{"compound": "MoTaC", "space_group": "P-3m1, No. 164", "method": "GGA-PBEsol", "E_form [eV/atom]": -0.4}
{"compound": "SrSn2O3", "space_group": "Pcca", "method": "r2SCAN+rVV10", "E_form [eV/atom]": -2.0}
{"compound": "TiMg6O8", "space_group": "C2/m, No. 12", "method": "HSE", "E_form [eV/atom]": -2.9}
{"compound": "CdRhMg", "space_group": "Cmcm, No. 63", "method": "LDA", "E_form [eV/atom]": -0.3}
{"compound": "Co3N", "space_group": "P6322, No. 182", "method": "r²SCAN", "E_form [eV/atom]": 0.2}
{"compound": "Sn4PbTl2Nb5Ti10Rb", "space_group": "C2/m, No. 12", "method": "r²SCAN", "E_form [eV/atom]": -0.2}
{"compound": "CuY2CsTe2Se2", "space_group": "P3m1, No. 156", "method": "r2SCAN+rVV10", "E_form [eV/atom]": -1.5}
{"compound": "SnNiZr", "space_group": "P-62m, No. 189", "method": "r²SCAN", "E_form [eV/atom]": -0.6}
{"compound": "W2MgO6", "space_group": "Pmn21, No. 31", "method": "r2SCAN+U", "E_form [eV/atom]": -2.3}
{"compound": "Nb10Ba9O30", "space_group": "P-1, No. 2", "method": "r²SCAN", "E_form [eV/atom]": -3.1}
{"compound": "GeSe", "space_group": "R-3m", "method": "r2SCAN+rVV10", "E_form [eV/atom]": -0.2, "experimental value": "GeSe (Pnma): formation enthalpy -50.3 kJ/mol (298.15 K, fluorine combustion calorimetry)"}
{"compound": "IrGe2", "space_group": "Cmce", "method": "r²SCAN", "E_form [eV/atom]": -0.2}
{"compound": "ZnAl31As31Po", "space_group": "Cm", "method": "r2SCANh", "E_form [eV/atom]": -0.6}
{"compound": "Ac2La6O10NF", "space_group": "P2/m, No. 10", "system": "no spin", "method": "r²SCAN", "E_form [eV/atom]": -3.5}
{"compound": "Ti5CuAl4", "space_group": "P4/m", "method": "r²SCAN", "E_form [eV/atom]": -0.4}
{"compound": "MoCr5Sc4O24", "space_group": "Cmm2, No. 35", "method": "r2SCAN+rVV10", "E_form [eV/atom]": -2.4}